Al2Hf2O7 [C2/m] | DFT-r2SCAN | energy of formation: -3.31 eV/atom
Ni5Pu [P6/mmm] | DFT-r2SCAN | net moment: 1.06 μB/atom
As2N2NiSnTh2 [P-4m2] | rSCAN | energy of formation: -1.13 eV/atom
Au6In [R-3] | WC | density of states within about 0.2 eV of the Fermi level: 0.316 states/eV per atom
Hg4Zn3Se2Te5 [R3m], +3% shear strain between [1-100] and [0001] | DFT-r2SCAN | mean distance to the nearest neighbour: 2.657 Å | shortest distance from Hg to its first shell of neighbours: 2.650 Å | longest distance from Hg to its first shell of neighbours: 2.834 Å
As2In3KSe2 [P-4m2] | DFT-PBEsol | calculated smallest direct gap: 0.236 eV
AsAuSe2Y4 [P2/m], -0.8% uniaxial strain along [010] | DFT-r2SCAN | longest distance from Au to its first shell of neighbours: 2.895 Å | mean transverse strain: 0.246 %
InO3Sn [P-31m], -0.8% biaxial strain in the (0001) plane | DFT-r2SCAN | strain normal to the (0001) plane: 0.801 %
Ta2V3W [R-3m] | DFT (LDA) | energy of formation: -0.13 eV/atom
Hg4S5Sn [R-3m] | MACE-MPA-0 (machine-learned potential) (remark: without LO-TO splitting) | top optical phonon: 204 cm-1
niobium nitride [Fm-3m], at 1.5 GPa | WC (remark: doubtful) | density of states within about 0.2 eV of the Fermi level: 0.450 states/eV per atom
AlFe14Mn [Cmmm], +1.5% uniaxial strain along [001] | DFT-r2SCAN | net moment: 2.29 μB/atom
strontium thioaluminate [I422], on the lattice of BaAl2S4 | vdW-DF2 | calculated band gap: 3.09 eV
BaBi2Sn [Cmcm], +1% biaxial strain in the (100) plane | DFT-PBEsol | volume: 33.8 Å³/atom
ordered CsPbI0.75Cl2.25 [Pm], +3% biaxial strain in the (100) plane | GLLB-SC | calculated band gap: 4.57 eV
GeN2Sc3 [P6_3/mmc], at 6 GPa | MS0 | reflectance at 589 nm: 50.49 % | refractive index at 589 nm: 2.241 | extinction coefficient at 589 nm: 2.757 | refractive index at 193 nm: 1.998 | extinction coefficient at 193 nm: 1.802
Ir2NpSi2 [P4/nmm] | DFT-r2SCAN (remark: not the ground state) | density of states within about 0.2 eV of the Fermi level: 0.768 states/eV per atom | spin polarisation near the Fermi level: 43.77 % | largest spin moment on one atom: 3.473 μB
Ba3MnSb2O6 [P-3m1], at 9 GPa | DFT-PBEsol | volume: 15.2 Å³/atom
AuLa2Si2Zn [P-6m2] | DFT-r2SCAN | lattice constant a: 4.277 Å | lattice constant c: 8.763 Å | density: 7.134 g/cm³ | mean distance to the nearest neighbour: 2.738 Å
AlNiPd3Sn [P-6m2] | PET-OMat-S (machine-learned potential) | lowest optical phonon at the zone centre (negative if imaginary): -36.25 cm⁻¹
Mg6SeTe5 [C2/m] | DFT-HSE06 | energy of formation: -1.02 eV/atom
bromoform (CHBr3) [P6_3], at 8 GPa | DFT (LDA) (remark: doubtful) | hole mass (harmonic mean over directions): 1.345 m_e
CrAs2Se6 [R3], on the lattice of CrP2Se6 | sX-LDA | largest spin moment on one atom: 3.594 μB
C3Ge3Si2 [R3m] | PET-OMat-S (machine-learned potential) | volume: 14.9 Å³/atom